{"compound": "GeAs₂Te₄", "space_group": "R3̄m", "method": "r2SCAN+rVV10", "lowest ω_opt(Γ) (< 0 if imaginary) [1/cm]": -62.21}
{"compound": "In2Ga4NP4As", "space_group": "P1", "system": "-1% biaxial strain in the (100) plane", "method": "r2SCAN", "lowest ω_opt(Γ) (< 0 if imaginary) [1/cm]": 67.83}